Simulation summary

GAM run on Hf5 Ru6 Zr1(010) slab [Cmmm], 13.6 Å thick film (remark: doubtful: it includes the strain energy of another functional's geometry) finished: surface energy = 2.75 J/m²
MACE-MPA-0 (machine-learned potential) run on Au3 Ca2 Sr1 [P4/mmm] finished: volume = 25.6 Å³ per atom
PBEsol run on Ba3Au4 [R-3], neutral Au vacancy (site 3 of 3), 28-atom cell finished: density of states within about 0.4 eV of the Fermi level = 0.567 states/eV per atom
HSE06 run on Bi3 Hf4 Sb5 [Fmm2] (remark: doubtful) finished: density of states within about 0.4 eV of the Fermi level = 0.299 states/eV per atom
r2SCAN run on Ge4 S1 Se1 Te2 [R3m] finished: lattice constant a = 4.026 Å, lattice constant c = 42.92 Å
MACE-MPA-0 (machine-learned potential) run on Co2 Cu1 Ni3 Pt1 [P-1] finished: transverse speed of sound in a polycrystal = 2.866 km/s, elastic Debye temperature = 417.6 K
LAK run on Pb6 Se5 Te1 [C2/m], neutral Pb vacancy defect (site 1 of 2), 36-atom supercell, elemental reference states (remark: doubtful: it includes the strain energy of another functional's geometry) finished: formation energy = 2.23 eV
AM05 run on Al1 In2 Te4 [I-42m], Zn incorporated on the In sublattice, 1 of 8 replaced (remark: doubtful: it includes the strain energy of another functional's geometry) finished: substitution energy = -0.63 eV
r2SCAN run on Al3 Cu1 Ni4 [P4/mmm] finished: lattice constant a = 2.862 Å, lattice constant c = 11.23 Å, density = 6.844 g/cm³, mean distance to the nearest neighbour = 2.452 Å, shortest distance between two atoms = 2.433 Å
HSE06 run on YNi4Sn6 [I-42m], (001) surface, 4.6 Å film finished: density of states within about 0.2 eV of the Fermi level = 0.445 states/eV per atom
r2SCAN run on NiAs-type MoN [P63/mmc] finished: density of states within about 0.4 eV of the Fermi level = 0.467 states/eV per atom
HSE06 run on Au1 Cr1 F6 [R-3] finished: calculated widest gap near the Fermi level = 3.212 eV, calculated gap between filled and empty levels = 1.984 eV, largest spin moment on one atom = 2.726 μB
PBEsol run on Ba2 Mg1 Sn6 [P-3m1] finished: lowest optical phonon at the zone centre (negative if imaginary) = 55.61 cm⁻¹
HSE06 run on Hg1 P1 Sb1 Sn3(010) slab [P21/m], 4.0 Å thick film finished: calculated band gap = 0.30 eV
HSE06 run on Hf1 In2 Mn1 S6 Ti1 [C2] finished: largest spin moment on one atom = 4.448 μB
PBEsol run on Ru5PdGa6 [Immm] (remark: without LO-TO splitting) finished: highest zone-center phonon frequency = 248 cm⁻¹
LDA run on Cu1 Mo1 Ti2 [Fm-3m] finished: density of states within about 0.2 eV of the Fermi level = 0.808 states/eV per atom, mean Fermi velocity = 3.454 10⁵ m/s
PBEsol run on Mo1 Ni2, (001) slab, ~8 Å thick ({0001} of the parent hexagonal lattice), outermost Ni replaced by Pt finished: density of states within about 0.2 eV of the Fermi level = 0.771 states/eV per atom
MS-B86bl run on As1 Hf6 Mn1 P1 [P-6] finished: net magnetic moment = 0.17 μB per atom
PBEsol run on Fe5 Pd1 Pt4(110) slab [P2/m], 6.9 Å thick film finished: net magnetic moment = 1.73 μB per atom
LDA run on MgHgI2 [R-3m] finished: mean electron effective mass = 0.43 electron masses
SCAN+rVV10 run on KInCl3 [R3], Cd substituting for In (site 1 of 2), 1 in 8 (remark: doubtful: it includes the strain energy of another functional's geometry) finished: substitution energy = 0.83 eV
B1WC run on Br4 Ca1 Tl2 [P-1], neutral H interstitial defect, 35-atom supercell finished: calculated widest gap near the Fermi level = 3.437 eV, net spin moment of the cell = 1 μB, largest spin moment on one atom = 0.088 μB
r²SCANh run on K2 Pd1 Te2 [Cmc21] finished: calculated band gap = 1.59 eV
HSE06 run on Cu1 Sn1 Ti2 [P4/mmm], Pd incorporated on the Cu sublattice, 1 of 8 replaced finished: substitution energy = -1.01 eV
BEEF-vdW run on Pt1 S2 Se2 Ta1 [Cm], atomically thin sheet, 1L finished: formation energy = -0.53 eV per atom
r2SCAN run on F2 Hg1(110) slab [Fm-3m], 21.5 Å thick film finished: surface energy = 0.52 J/m²
PET-OMat-S (machine-learned potential) run on HgZn4S2Te3 [Cm], (010) surface, 8.3 Å film finished: surface energy = 0.16 J/m²
PET-OMat-S (machine-learned potential) run on Al3 V2 [C2/m], neutral Al vacancy defect (14-fold site), V-rich limit, 30-atom supercell finished: formation energy = 2.04 eV
LDA run on Ag2 Al1 Y3 [P4/mmm] (remark: doubtful: it includes the strain energy of another functional's geometry) finished: formation energy = -0.37 eV per atom
PBEsol run on TiTaCo4Pt2 [Pmm2], neutral Co vacancy (site 4 of 4), 32-atom cell, from the pure elements finished: formation energy = 1.69 eV
LDA run on Cl1 Rh1 Te1 [C2/m], atomically thin sheet, 1L finished: ionization potential = 5.63 eV